Calculated properties

C14H28Cu2O20 (P-1) by r2SCAN+rVV10 -> elastic stiffness C44 15.5 GPa, elastic stiffness C55 15.4 GPa, elastic stiffness C66 16.0 GPa, elastic stiffness C14 -2.1 GPa, elastic stiffness C15 7.0 GPa, elastic stiffness C16 6.9 GPa
As1 Fe1 Mg2 O6 (R3) by r2SCAN+U -> elastic stiffness C15 -4.7 GPa